Simulation summary

formula & symmetry & functional & remark & E$_{f}$ [eV per atom] & experiment \\
\hline
Ti$_{3}$NbB$_{4}$ & No. 6 & GGA-PBEsol & doubtful: it includes the strain energy of another functional's geometry & -0.9 & - \\
CaFe2PAs & I4mm & GGA-PBEsol & - & -0.8 & - \\
GaTe & R3m & r2SCAN+D3(BJ) & - & -0.4 & GaTe (C2/m): formation enthalpy = -78 kJ/mol (298 K, calorimetry) \\
CdZnTe2 & P3m1 & LDA & - & -0.4 & - \\
Ba$_{3}$CdP$_{2}$O & No. 123 & GGA-PBE & - & -1.2 & - \\
Sn5Ge11 & P3m1 & WC & doubtful: it includes the strain energy of another functional's geometry & 0.1 & - \\
W2Ni2CS & Pmn21 & SevenNet-0 (machine-learned potential) & - & 0.1 & - \\
SbAs & No. 160 & SevenNet-0 (machine-learned potential) & - & 0.0 & - \\
Ge7Sn & P3m1 & GGA-PBE & doubtful: it includes the strain energy of another functional's geometry & 0.0 & - \\
Hf$_{2}$ZrC$_{3}$ & No. 71 & LAK & doubtful: it includes the strain energy of another functional's geometry & -1.0 & - \\
ordered Rb$_{0.5}$Li$_{0.5}$H & No. 123 & PBE+SOC & - & -0.1 & - \\
rock-salt BaO & Fm-3m & SevenNet-0 (machine-learned potential) & - & -2.6 & formation enthalpy = -548.1 kJ/mol, or -2.84 eV/atom (cubic, 298 K) \\
Al5InP6 & P31m & GGA-PBEsol & - & -0.5 & - \\
K$_{2}$Pd$_{3}$Se$_{4}$ & No. 70 & AM05 & doubtful: it includes the strain energy of another functional's geometry & -0.7 & - \\
Nb4C3N & Pm-3m & LDA & - & -0.9 & - \\
Pt4SiGe3 & Pm & GGA-PBE & doubtful: it includes the strain energy of another functional's geometry & -0.5 & - \\